DFT results

| crystal | space group | system | functional | result |
|---|---|---|---|---|
| Sr<sub>3</sub>BaSeTe<sub>3</sub> | Amm2, No. 38 | -1% biaxial strain in the (010) plane | TPSSh | calculated E<sub>g</sub>^dir 2.290 eV |
| Cu<sub>4</sub>Sc<sub>3</sub> | I4/mmm, No. 139 | -0.8% biaxial strain in the (001) plane | HSE06 hybrid DFT | average volume per atom 16.6 Å³ per atom |